First-principles data

When chlorine incorporated on the nickel sublattice at the Σ5 (310) symmetric tilt grain boundary about [001] in CsCl-type NiAl (solute coverage 1.29 atoms/nm²) is calculated with r2SCAN, the minimum Cl-Ni internuclear distance is 2.17 Å, the minimum Cl-Al internuclear distance is 2.37 Å and the increase in normal expansion over the pure, solute-free grain boundary is 0.08 Å.